Simulation summary

compound & symmetry & system & theory & remark & result \\
\hline
zero-bias MIM junction of FE Hf0.5Zr0.5O2(001) (Pca2_1) with Mo(110) on both sides & - & 8 cation planes thick, ordered alloy, bcc Mo strained to fit the film, abrupt single-domain model, polarization counted from cubic fluorite, with La in place of all the outermost cations and 1/2 O removed for each outermost cation at its top interface, polarized toward the top interface, planes counted from the interface that the polarization points away from & r2SCAN+rVV10 & not checked against measurements & mean Bader charge per cation in cation plane 1 2.44 e; mean Bader charge per cation in cation plane 2 2.67 e; mean Bader charge per cation in cation plane 3 2.67 e; mean Bader charge per cation in cation plane 4 2.67 e; mean Bader charge per cation in cation plane 5 2.67 e; mean Bader charge per cation in cation plane 6 2.67 e \\
clean CoSi2(111) with the surface stacking sequence Si/Co/Si & - & C atom (in C2H5; bonded to 2 H and C, and to Si of the surface; one of 2 alike) of reacted AlEt3 (split into C2H5Al (on Co and Si) and 2 × C2H5 (on Si)), coverage 0.91 per nm² & r2SCAN on r2SCAN+rVV10 geometries & other products may be lower & ground-state q_Bader(C) -0.66 e; atoms-in-molecules (AIM) charge on C with the core vacancy present and its charge counted -1.34 e; adsorbate Bader electron gain in the core-hole state (overstates charge transfer) 0.49 \\
gas-phase dissociation ZnMe(OCH2CF3) → Zn(OCH2CF3) + CH3 & - & - & B2GP-PLYP-D3(BJ)//ωB97X-D3(BJ) & not checked against measurements & bond dissociation energy (BDE) at 0 K 3.16 eV \\
barium-doped ZrO2, antipolar orthorhombic phase (Pbca), 3.12% of cation sites doped, 1.56% of oxygen sites vacant as compensation & - & clamped to the polar phase's (111) plane at +3% biaxial strain, in its own lowest orientation, one quasi-random Zr31BaO63 cell & r2SCAN+rVV10 & not checked against measurements & calculated band gap (counting any defect levels) 4.1 eV \\
short-circuited Ag(001)/BaTiO3(001)/Ag(001) capacitor with a tetragonal P4mm film & - & 17 cation planes thick, ending in BaO, fcc Ag strained to fit the film, abrupt single-domain model & r2SCAN+rVV10 & this method missed its lab check; sensitive to the k-mesh; includes any change in the interface's bonding & electron barrier with polarization pointing away from the electrode minus that with it pointing toward the electrode 0.76 eV; Φn(P away from electrode) − Φn(P toward electrode), scaled to a thick film 1.19 eV; λ_eff 0.154 Å \\
2H-WSe2 & P63/mmc & interstitial Mg & DD-RSH-CAM & a lower state may be missing; a less sure level; this method missed its lab check & ε(2+/1+) − Ev 1.02 eV; Ec − ε(2+/1+) 0.49 eV \\
amorphous InGaZnO4 (cooled at 3 K/ps) & - & O atom (bonded to 1 In and 2 Ga; 2.58 Å from the defect) at an O vacancy holding one H (charge -1; as H on metal; the missing O was bonded to 3 In; nearest metals In at 1.9 Å, In at 1.9 Å, In at 2.0 Å, Zn at 2.9 Å and Ga at 3.5 Å) & LAK on r2SCAN geometries & such values missed their lab check; a learned potential made the glass; metals trap two of the electrons, and in HSE06 such forms are almost never as stable as charge +1; includes a lasting rearrangement of the glass & electric quadrupole coupling constant C_Q of the O-17 nucleus 5.73 MHz \\
isolated system of one neutral arsenic atom and one neutral indium atom & - & lowest electronic state found, classical scattering by the repulsive part of the potential, In striking As at rest, by laboratory energy & scalar-relativistic r2SCAN & not checked against measurements & nuclear stopping power per unit atomic number density at 253 eV 549 eV Å²; nuclear stopping power per unit atomic number density at 760 eV 1070 eV Å²; nuclear stopping power per unit atomic number density at 2533 eV 2000 eV Å²; nuclear stopping power per unit atomic number density at 7598 eV 3130 eV Å² \\
C2* decomposition to 2 C* over platinum (111) & - & - & harmonic transition-state theory on RPBE//rev-vdW-DF2 & no saddle, as the path falls straight to the products & log10(k1/s⁻¹), forward step, T = 200 °C 10.2; log10(k1/s⁻¹), forward step, T = 300 °C 10.6; log10(k1/s⁻¹), forward step, T = 400 °C 10.9; lg(k_rev/s⁻¹) at 300 °C, site-normalised, unit coverages 1.1 \\
gas-phase reaction [Ba(OH)2]2 → 2 Ba(OH)2 & - & - & ωB97M(2)//PBE0-D3(BJ) & not checked against measurements & dissociation enthalpy (T = 298 K) 217.4 kJ mol⁻¹ \\
TiN & Fm-3m & dissolved Ni, rich limits set by the pure elements or spontaneous vacancies, ignoring other compounds & optB86b-vdW on r2SCAN geometries & the same calculation in r2SCAN missed its lab check; may not be converged with the cell's size; this route is in doubt & activation energy for Ti-vacancy-mediated diffusion at equilibrium under Ti-rich conditions, referenced to the most stable site 6.34 eV; equilibrium activation energy Q for diffusion via Ti vacancies in the N-rich limit, measured from its lowest-energy site 2.39 eV \\
amorphous In-Ga-O with In:Ga = 2:1 & - & Ga atom (neighbours O at 1.83, 1.84 and 1.86 Å; nearest metal Ga at 3.20 Å; 1.77 Å from the defect) with the most spin in its sphere at an O vacancy (charge +1; the missing O was bonded to 1 In and 2 Ga; nearest metals Ga at 1.8 Å, Ga at 2.1 Å, In at 2.3 Å, In at 3.1 Å and In at 3.5 Å) & r²SCAN & a learned potential made the glass; it may ionize in a larger cell; this form is never the stable one in HSE06 & l = 0 component of the spin population in the atom's PAW augmentation sphere 0.078 electrons; p-projected spin density integrated over the atomic PAW sphere 0.086 electrons; atomic d spin population ρd within the PAW radius 0.009 electrons \\
amorphous SiO2 with a surface OH density of 4.1 nm⁻² & - & etch step (*O)3Si(OH) + H2O(g) + H2O(g) → (*O)2Si(OH)2 + *OH + H2O(g) (H2O breaking the Si-O back bond, with a second H2O as the proton's relay), at the Si that starts bonded to O at 1.60, O at 1.63, O at 1.64 and O at 1.64 Å, whose 1.64 Å bond breaks, 1.45 nm² cell & r2SCAN+rVV10 & not checked against measurements; one patch of a glass that a learned potential made; one site of one small amorphous model; the surface is metastable, as it has a lower form & coadsorption energy E_coads of both reactant molecules (negative = bound) -1.44 eV; ΔE (separated reactants → separated products) -0.61 eV; reaction energy ΔE at the most favourable site found (isolated reactants to isolated products) -1.29 eV; final-state energy relative to the separated reactants (products still adsorbed) -1.02 eV \\
tetragonal HfO2 in P42/nmc with Al at 6.25% of the cation sites, compensating O vacancies at 1.56% and non-compensating O vacancies at 1.56% of the O sites & - & stress-free, one quasi-random Hf30Al2O62 cell & PBEsol & not checked against measurements; the tetragonal cell is distorted, and is tetragonal only on average; the cell is held, and may deform if free & one third of the trace of the optical dielectric tensor 5.22 \\
(110) surface of molybdenum with a 2×1 superstructure of oxygen in threefold hollows at half-monolayer coverage & - & surface Mo atom (bonded to 2 O and 10 Mo, and to Zn of the adsorbate; 1.1 Å below the adsorbate-free surface's top heavy atom) beside intact adsorbed ZnEt2, coverage 0.89 per nm² & r2SCAN+rVV10 & at best metastable, as a reacted form is lower & shortest Mo-O bond distance 2.04 Å; d_max(Mo–O) 2.05 Å; d_min(Mo–Mo) 2.61 Å; length of the longest molybdenum–molybdenum bond 3.24 Å; Mo(surface)-Zn(adsorbate) bond distance 2.91 Å \\
zero-bias MIM junction of FE Hf0.5Zr0.5O2(111) (Pca2_1) with Ru(0001) on both sides & - & 10 cation planes thick, ordered alloy, hcp Ru strained to fit the film, abrupt single-domain model, polarization counted from cubic fluorite & r2SCAN+rVV10 & not checked against measurements & minimum in-plane principal strain applied to the electrode to match the film (positive for tension) -0.1 %; higher principal misfit strain in the electrode fitted to the film (+ tensile, − compressive) 2.6 % \\